{"formula": "Al4CuNi5", "sg": "P4/mmm", "xc": "DFT-PBEsol", "electronic DOS in a window of about ±0.2 eV centered on the Fermi energy [states/eV per atom]": 0.457}
{"formula": "CoFe7", "sg": "I4/mmm", "xc": "SevenNet-0 (machine-learned potential)", "modulus of rigidity (Hill average) [GPa]": 45.82, "E_VRH [GPa]": 118.3, "elastic tensor component C11 [GPa]": 235.2, "elastic tensor component C12 [GPa]": -10.64, "elastic tensor component C13 [GPa]": 75.84, "elastic tensor component C33 [GPa]": 108.1}
{"formula": "CuYO3", "sg": "R-3c", "xc": "r2SCAN+SOC", "electronic DOS in a window of about ±0.2 eV centered on the Fermi energy [states/eV per atom]": 0.226}
{"formula": "tetradymite-type Sb2SeTe2", "xc": "rVV10", "modulus of rigidity (Hill average) [GPa]": 20.40, "E_VRH [GPa]": 51.15, "elastic tensor component C11 [GPa]": 76.53, "elastic tensor component C12 [GPa]": 19.94, "elastic tensor component C13 [GPa]": 22.61, "elastic tensor component C33 [GPa]": 40.71}
{"formula": "PdCo", "sg": "Pmma", "case": "+3% biaxial strain in the (001) plane, other dimensions held", "xc": "rMS-RPBEl", "electronic DOS in a window of about ±0.2 eV centered on the Fermi energy [states/eV per atom]": 0.758, "average band velocity magnitude at EF [10⁵ m/s]": 3.562, "near-EF spin polarization [%]": -62.40, "largest local spin magnetic moment μ_spin [μ_B]": 2.114, "expt.": "unstrained PdCo (phase not stated): ordered moment = 1.97 μB (for Co, neutron diffraction)"}
{"formula": "Rb2TeCl4Br2", "sg": "I4/mmm", "xc": "DFT-PBEsol", "computed energy gap [eV]": 2.03}
{"formula": "CoFeSi", "sg": "P3m1", "xc": "WC", "net spin moment [Bohr magnetons per atom]": 0.94}
{"formula": "Fe13Ge3", "sg": "Pm-3m", "case": "-0.75% biaxial strain in the (001) plane", "xc": "DFT-HSE06", "net spin moment [Bohr magnetons per atom]": 2.20}
{"formula": "TbFe4Au", "sg": "F-43m", "xc": "PET-OMat-S (machine-learned potential)", "enthalpy of formation [eV per atom]": -0.07}
{"formula": "CuAgNiCo", "sg": "Pmm2", "case": "+1% uniaxial strain along [001]", "xc": "TM", "net spin moment [Bohr magnetons per atom]": 0.53}
{"formula": "AlRhCo", "sg": "F-43m", "xc": "DFT (LDA)", "electronic DOS in a window of about ±0.2 eV centered on the Fermi energy [states/eV per atom]": 0.931, "average band velocity magnitude at EF [10⁵ m/s]": 2.881, "near-EF spin polarization [%]": -60.82, "largest local spin magnetic moment μ_spin [μ_B]": 1.666}
{"formula": "SnGe5C2", "sg": "Pmm2", "xc": "DFT-PBEsol", "computed energy gap [eV]": 0.00}